Calculated properties

HSE06 on r2SCAN+rVV10 geometries run on Pca2_1 Hf₀.₅Zr₀.₅O₂:Sr with 3.12% Sr on the cation sublattice and 1.56% compensating plus 1.56% uncompensated V_O on the O sublattice, stress-free boundary conditions, one quasirandom Zr₁₆Hf₁₅SrO₆₂ simulation cell, whole-cell polarization switching that swaps polar and spacer layers (remark: not checked against measurements) finished: switching barrier = 49.7 meV per formula unit
LDA run on polar orthorhombic (Pca21) Hf0.5Zr0.5O2 with Eu on 6.25% of the cation sites and compensating vacancies on 1.56% of the O sites, stress-free, one quasi-random Hf15Zr15Eu2O63 cell, uniform polarization reversal with oxygen crossing the cation planes, through Pbcm (remark: not checked against measurements) finished: switching barrier = 140.7 meV per formula unit, energy of the reversed state relative to the start, with the dopants left in place = 3.6 meV per formula unit, spontaneous polarization (half the charge switched along c) = 66.0 μC/cm²
PBEsol run on wurtzite GaN with Ca on 8.33% of the cation sites and Si on 8.33% of the cation sites, (0001) film at +2% biaxial strain, one quasi-random Ga40Ca4Si4N48 cell, uniform polarization reversal through the layered hexagonal structure (remark: not checked against measurements) finished: switching barrier = 417.8 meV per formula unit, energy of the reversed state relative to the start, with the dopants left in place = 1.5 meV per formula unit, spontaneous polarization (half the charge switched along c) = 124.6 μC/cm²
r2SCAN+rVV10 run on Be-doped wurtzite ZnO with Be on 25% of cation sites, (0001) film, -1% biaxial strain, Zn₃₆Be₁₂O₄₈ SQS cell, homogeneous polarization switching via the h-BN-like structure (remark: not checked against measurements) finished: switching barrier = 266.8 meV per formula unit, energy of the reversed state relative to the start, with the dopants left in place = -3.4 meV per formula unit, spontaneous polarization (half the charge switched along c) = 96.7 μC/cm²